- ordered AlSb₀.₅As₀.₅ (P4̄m2), B_As, ordered alloy, under the most favorable growth conditions for the defect, Δμ_B = -0.1 eV and Δμ_As = -1.22 eV relative to the elemental phases: r²SCAN+rVV10 with HSE06 band edges (remark: not checked against measurements) formation energy with Fermi level at valence band top (charge 0) 2.96 eV, formation energy with Fermi level at valence band top (charge -1) 2.98 eV, formation energy with Fermi level at valence band top (charge -2) 3.51 eV, formation energy with Fermi level in mid gap 2.17 eV
- rhombohedral yttrium oxyfluoride, Co_Y, optimal growth conditions for doping, Co at -1.77 eV and Y at -8.27 eV on a chemical-potential scale where the pure elements are 0: r²SCAN with HSE06 band edges (remark: not checked against measurements) formation energy with Fermi level at valence band top (charge +1) 0.21 eV, formation energy with Fermi level at valence band top (charge 0) 1.81 eV, formation energy with Fermi level at valence band top (charge -1) 4.62 eV, formation energy with Fermi level at valence band top (charge -2) 9.75 eV, formation energy with Fermi level at valence band top (charge -3) 15.93 eV, formation energy with Fermi level in mid gap 1.30 eV
- ordered In₀.₇₅Al₀.₂₅As (P4̄3m), Be_Al, ordered alloy, under the most favorable growth conditions for the defect, Δμ_Be = -0.11 eV and Δμ_Al = -0.92 eV relative to the elemental phases: r²SCAN+rVV10 with HSE06 band edges (remark: not checked against measurements) formation energy with Fermi level at valence band top (charge -1) 0.84 eV, formation energy with Fermi level in mid gap 0.32 eV
- Al7BN8 (Cm), Pb on Al's site, an ordered alloy, on the 4b site with 4 N neighbours at a mean 1.90 Å, in the growth that favours it most, with chemical potentials relative to the elements of 0 eV for Pb and -2.23 eV for Al: r²SCAN with HSE06 band edges (remark: the host itself is unstable; the chemical potentials are unsure; not checked against measurements) formation energy with Fermi level at valence band top (charge +1) 1.55 eV, formation energy with Fermi level at valence band top (charge 0) 4.74 eV, formation energy with Fermi level at valence band top (charge -1) 8.23 eV, formation energy with Fermi level at valence band top (charge -2) 13.37 eV, formation energy with Fermi level at valence band top (charge -3) 18.50 eV, formation energy with Fermi level in mid gap 4.09 eV
- MgZn7Se8 (F-43m), Y on Zn's site, an ordered alloy, on the 4b site with 4 Se neighbours at a mean 2.47 Å, in the growth that favours it most, with chemical potentials relative to the elements of -2.95 eV for Y and 0 eV for Zn: r²SCAN with HSE06 band edges + a hydrogenic model with r²SCAN's band mass (remark: not checked against measurements) formation energy with Fermi level at valence band top (charge 0) 2.12 eV
- rhombohedral Bi2Te3 (R-3m), Sb on Bi's site, in the growth that favours it most, with chemical potentials relative to the elements of 0 eV for Sb and -0.34 eV for Bi: r²SCAN+rVV10 with HSE06 band edges (remark: the defect may not keep this charge in a larger cell; not checked against measurements) formation energy with Fermi level at valence band top (charge -2) 2.67 eV
- Ge4Se3S (P-1), interstitial Mo, an ordered alloy, in the growth that favours it most, with chemical potentials relative to the elements of -1.78 eV for Mo: r²SCAN+rVV10 with HSE06 band edges (remark: a lower state may be missing; an unsure finite-size correction; not checked against measurements) formation energy with Fermi level at valence band top (charge +4) 2.47 eV
- baddeleyite-type hafnium oxide, W_Hf, Δμi = 0 for all elements, relative to the elemental phases: HSE06 (remark: a hybrid suits this metal reservoir poorly; not checked against measurements) formation energy with Fermi level at valence band top (charge -3) 22.25 eV, formation energy with Fermi level at valence band top (charge -4) 27.91 eV